DFT results

Zn5Se4Te (space group R3m)
functional: vdW-DF-cx
hole mass (harmonic mean over directions): 0.255 m_e

InGa3Al2P6 (space group Pmm2)
functional: GGA-PBEsol
hole mass (harmonic mean over directions): 0.376 m_e
shear modulus (Hill average): 46.27 GPa
Young's modulus (Hill average): 116.8 GPa
Poisson's ratio (Hill average): 0.262
Vickers hardness (empirical estimate): 6.987 GPa

PbHg4S4Se (space group R3m)
functional: PBEsol+D3(BJ)
remark: doubtful: the gap is so narrow that the bands may be inverted
hole mass (harmonic mean over directions): 0.677 m_e

CuNO3 (space group R-3c)
functional: mTASK
hole mass (harmonic mean over directions): 3.309 m_e

Ti2Sn2PtS10 (space group #164)
functional: GGA-PBEsol
remark: doubtful: the gap is so narrow that the bands may be inverted
hole mass (harmonic mean over directions): 1.212 m_e

Ca3Al2Se6 (space group #146)
functional: rSCAN
hole mass (harmonic mean over directions): 2.965 m_e

Rb2In4IClBr4 (space group #65)
functional: r2SCAN+SOC
hole mass (harmonic mean over directions): 0.524 m_e

Al7P3AsSb3 (space group R3m)
functional: r²SCAN
hole mass (harmonic mean over directions): 0.302 m_e